Simulation summary

Au<sub>2</sub>Al (010) (Cmc2<sub>1</sub>), d<sub>slab</sub> = 4.4 Å | BEEF-vdW | density of electronic states g(E) within roughly 0.2 eV on either side of the Fermi level: 0.328 states/eV per atom
Pd4Si (P4/nbm), (101) surface, 9.1 Å film | HISS | density of electronic states g(E) within roughly 0.2 eV on either side of the Fermi level: 0.268 states/eV per atom